compound; case; theory; remark; result
one N atom replacing one O atom in a-Ga2O3; on a threefold O site with Ga neighbors at 1.79, 1.86 and 1.98 Å in the pristine host, Fermi energy at the conduction band edge, with respect to ½N2 and ½O2; DFT (r2SCAN); "a learned potential made the glass; not checked against measurements, and a related check on crystals missed; a single hole may be bound too weakly; one site in one model"; formation energy of the defect in the 0 charge state 4.66 eV
gas-phase dissociative ionization e⁻ + ZnMeF → ZnMe + F⁺ + 2 e⁻; -; CCSD(T)//ωB97X-D3(BJ); not checked against measurements; thermochemical threshold Eth(0 K) 22.96 eV
reaction Mo(EtCp)* + O* → Mo* + cyclo[C(CH2CH3)(O)CHCHCHCH]* on Mo(110); -; optB88-vdW//rev-vdW-DF2; this method puts whole depositions too far uphill; reaction energy with each species adsorbed separately 1.48 eV
single Zr-for-Ru substitution 4.3 Å under the terminating Al plane of RuAl(100); -; BEEF-vdW on rescaled rev-vdW-DF2 geometries; the same calculation in rev-vdW-DF2 missed its lab check on pure metals; substitution energy of Zr for Ru relative to bulk Zr and bulk Ru 0.28 eV
SiCl4 adsorbed on the β-Si3N4(0001) surface bearing 6.0 F and 6.0 NH groups per nm²; molecular adsorption, coverage 0.67 nm⁻²; r2SCAN+rVV10; -; "shortest adsorbate-surface Cl(ads)···F(surf) contact (non-bonded) 2.98 Å; largest change in Si-Cl bond length on adsorption 0.010 Å"
gas-phase reaction SiI3OCH(CH3)2 → SiI2OCH(CH3)2 + I; -; rev-vdW-DF2//PBE0-D3(BJ); not checked against measurements; ΔrH(298 K) 271.5 kJ/mol
8-formula-unit anatase TiO2 cell containing 4 Y_Ti and 2 oxygen vacancies (V_O); most stable of the configurations tested, unstressed C2/c structure, axes as in ideal anatase with a ≤ b, single-domain constant-strain values at 0 K; DFT (PBEsol); "the same calculation in r2SCAN+rVV10 missed its lab check; the anatase cell is probably only metastable; the anatase cell is partly reconstructed"; "average static permittivity ⟨εs⟩ 15.4; static εr (E ∥ a) 11.2; static permittivity εb 19.0; static dielectric constant along c 16.1"
the gas-phase ligand exchange Ru(C2H5)Cp(CO)2 + AlCl3 → RuCpCl(CO)2 + Al(C2H5)Cl2; -; r2SCAN-D4//ωB97X-D3(BJ); not checked against measurements; ΔrH(298 K) 60.8 kJ/mol
B-Ta2O5; point defect Ti_Ta; DD-RSH-CAM; this charge state isn't settled; "shortest Ti–O separation, defect charge +1 1.76 Å; Δr(Ti) from the lattice site, q = +1 0.21 Å; shortest Ti–O separation, defect charge -1 1.76 Å; Δr(Ti) from the lattice site, q = -1 0.03 Å; shortest Ti–O separation, defect charge -2 1.87 Å; Δr(Ti) from the lattice site, q = -2 0.05 Å"
the gas-phase dissociation SiCl(OH)3⁻ (in loosely held pieces) → Si(OH)3⁻ + Cl; -; ωB97M-V//ωB97X-D3(BJ); "not checked against measurements; the ion is at best metastable"; fragmentation energy at 0 K 3.39 eV
gaseous Sn(SH)4; -; PBE0-D3(BJ); -; "r(Sn-S) between the central atom and the ligand 2.394 Å; central Sn atomic charge from intrinsic atomic orbitals 0.94 e; Bader charge of the central Sn atom 1.62 e"
reaction Ni(EtCp)* → Ni* + (EtCp)* on Ni/Si-terminated NiSi(111); -; harmonic transition-state theory on RPBE//rev-vdW-DF2; "the saddle has no imaginary mode on a rigid slab; DFT didn't follow the whole path"; "log10 of the rate constant of the forward reaction in s⁻¹ at 200 °C 0.4; log10 of the rate constant of the forward reaction in s⁻¹ at 300 °C 2.5; log10 of the rate constant of the forward reaction in s⁻¹ at 400 °C 4.0; log10 kb (s⁻¹ per site, unit coverages) at 300 °C 2.7"
hydrogen-terminated GaN(000-1) surface; neutral Al atom on Ga's site, three out of four top-layer atoms carry H, 1.05 nm² simulation cell; RPBE//r2SCAN+rVV10; r2SCAN+rVV10 missed its lab check; "E_seg(6→2), negative = favourable 0.00 eV; energy change on moving the atom from the sixth to the fourth layer 0.00 eV"
amorphous AlF3; reaction Al(acac)* + F* + Sn(acac)2(g) → Al(acac)2* + SnF(acac)(g) at a top Al atom (originally bonded to 5 F), 1.39 nm² cell; RPBE//r2SCAN+rVV10; "not checked against measurements; crowded by its periodic images; one site of one small amorphous model"; reaction energy of the ligand's uptake 0.07 eV
aqueous reaction Si(NH2)2(OH)-NHSiH3 + F⁻ (Si–N cleavage, SiN_x cluster model); 3 additional explicit water molecules, 1 M etchant, associative mechanism; DLPNO-CCSD(T)/CBS//B3LYP-D4 plus ωB97M-V/SMD solvation; "this method missed its lab check; ωB97M-V's Si-N barriers are far below those from measured etch rates"; "Gibbs energy of activation at 25 °C taken as the largest increase from the reactants or any preceding minimum 75.2 kJ/mol; decadic logarithm of the Eyring–Polanyi rate per bond in s⁻¹ at 25 °C with etchant at 1 mol dm⁻³ -0.4"
Si; point defect Y_Si, charge 0, spin 1/2, about C1 symmetry, nucleus: Si with 3 Si at 2.30 to 2.34 Å and 1 Y at 2.70 Å, 5.12 Å from the atom with the most spin; hybrid DFT (HSE06); "sensitive to the k-mesh; the isotropic part lacks core polarization"; "isotropic hyperfine interaction with the ²⁹Si nucleus -19.8 MHz; silicon-29 dipolar hyperfine coupling constant (A∥ − A_iso)/2 -9.69 MHz"